Compound & System & Method & Remark & Bond length O-Ge [Å] & Bond length O-Hf (to the adsorbate) [Å] \\
\hline
Ge(100)-(2×1), with one OH and one H on each dimer, and every OH on the same side of the row & surface O atom (bonded to Ge, and to Hf of the adsorbate; level with the adsorbate-free surface's top heavy atom) beside the adsorbed product of the step O-H* + Hf(NEtMe)4 → O-Hf(NEtMe)3* + HNEtMe, coverage 0.78 per nm² & r²SCAN+rVV10 & the product may have lower forms & 1.76 & 1.95 \\